First-principles data

r2SCAN+SOC gives Sc$_4$PAs$_3$ in Cmmm, No. 65 (+3% [010] uniaxial strain, lateral dimensions fixed) a DOS near E$_F$ (about ±0.2 eV) of 0.102 states/eV per atom, an E$_{strain}$ of 10.38 meV/atom and a longitudinal stress in uniaxial tension (+) or compression (−) of 5.238 GPa.
DFT-LDA gives AlB2 in P6/mmm a DOS near E$_F$ (about ±0.4 eV) of 0.121 states/eV per atom.
r2SCAN0 predicts that stannite SnHgCu$_2$Te$_4$ (ε$_{biax}$ = +0.75% in the (001) plane) has a computed smallest direct gap of 1.246 eV, an E$_{strain}$ of 0.715 meV/atom and a half-trace of the in-plane stress tensor (compression negative) of 0.510 GPa.
PET-MAD-S 1.6 (machine-learned potential) predicts that BaSr2Pd6Sn3 in C2/m has a compression modulus of 57 GPa.
DFT (PBEsol) predicts that AgSrP in P6$_3$/mmc, No. 194 has a computed electronic band gap of 0.22 eV.
HSE06 hybrid DFT gives Al$_2$Cu$_2$SeS$_3$ in C2, No. 5 a computed smallest direct gap of 2.859 eV.
PET-OMat-S (machine-learned potential) gives Be$_2$Ge$_2$PBiAs$_2$ in C2, No. 5 an E$_f$ of -0.06 eV atom⁻¹.
DFT (PBEsol) predicts that NbGaBa$_2$O$_6$ in Fm-3m, No. 225 has a compression modulus of 167 GPa.